Simulation summary

[r2SCAN meta-GGA] a-Y2O3–Nb2O5 (94 mol% Y2O3, 6 mol% Nb2O5) (remark: a learned potential made the glass): low-frequency dielectric constant = 18.6
[r2SCAN meta-GGA] amorphous Si75La11Mg8K6 oxide (remark: a learned potential made the glass): low-frequency dielectric constant = 6.76
[r2SCAN meta-GGA] a-SiO2–La2O3–Al2O3 (71.8 mol% SiO2, 18.6 mol% La2O3, 9.6 mol% Al2O3) (remark: a learned potential made the glass): low-frequency dielectric constant = 10.1
[r2SCAN meta-GGA] Fe70Si9P11C10 metallic glass (at.%) (remark: a learned potential made the glass): mass density ρm = 6.863 g cm⁻³, average coordination number = 11.5, mean nearest-neighbour bond distance = 2.500 Å, ΔEf = 0.0149 eV/atom
[r2SCAN with HSE06's shift] a-Ag5As41Se54 (at.%) (remark: a learned potential made the glass): refractive index at a wavelength of 1550 nm = 3.090
[r2SCAN+rVV10] a-Al0.61Si0.39O1.41N0.19 (remark: a learned potential made the glass): mass density ρm = 2.865 g cm⁻³, E-modulus = 121 GPa, avg. CN of cations = 4.28, mean nearest-neighbour bond distance = 1.755 Å, ΔEf = -2.83 eV/atom
[r2SCAN with HSE06's shift] amorphous Hf60Y40 oxide (remark: a learned potential made the glass): calculated Tauc bandgap Eg = 5.50 eV, refractive index at a wavelength of 633 nm = 2.041
[r2SCAN meta-GGA] a-TiO2–Al2O3 (75 mol% TiO2, 25 mol% Al2O3) (remark: a learned potential made the glass): low-frequency dielectric constant = 17.6
[r2SCAN with HSE06's shift] amorphous Zr65La35 oxide (remark: a learned potential made the glass): calculated Tauc bandgap Eg = 5.18 eV, refractive index at a wavelength of 633 nm = 2.138
[r2SCAN with HSE06's shift] a-Ge48Se5S47 (at.%) (remark: a learned potential made the glass): refractive index at a wavelength of 1550 nm = 3.035
[r2SCAN with HSE06's shift] a-SiO2–Al2O3–P2O5 (81 mol% SiO2, 15.5 mol% Al2O3, 3.6 mol% P2O5) (remark: a learned potential made the glass): calculated Tauc bandgap Eg = 6.90 eV, refractive index at a wavelength of 633 nm = 1.483
[r2SCAN meta-GGA] a-Hf0.59Si0.22Al0.19O1.25N0.44 (remark: a learned potential made the glass): low-frequency dielectric constant = 16.1
[r2SCAN+rVV10] a-C71Si29 (1.996 g/cc) (remark: a learned potential made the glass): E-modulus = 144 GPa, mean nearest-neighbour bond distance = 1.749 Å, ΔEf = 0.540 eV/atom, calculated pressure = -2.6 GPa
[r2SCAN meta-GGA] a-Ge40Si13Te36Se11 (at.%) (remark: a learned potential made the glass): low-frequency dielectric constant = 20.2
[r2SCAN+rVV10] a-SnO2–GeO2–Ga2O3 (66.7 mol% SnO2, 30.8 mol% GeO2, 2.6 mol% Ga2O3) (remark: a learned potential made the glass): mass density ρm = 5.861 g cm⁻³, E-modulus = 98.0 GPa, avg. CN of cations = 5.40, mean nearest-neighbour bond distance = 1.993 Å, ΔEf = -1.72 eV/atom
[r2SCAN+rVV10] a-ZrO2–Al2O3 (92.5 mol% ZrO2, 7.5 mol% Al2O3) (remark: a learned potential made the glass): mass density ρm = 5.266 g cm⁻³, E-modulus = 143 GPa, avg. CN of cations = 6.29, mean nearest-neighbour bond distance = 2.107 Å, ΔEf = -3.60 eV/atom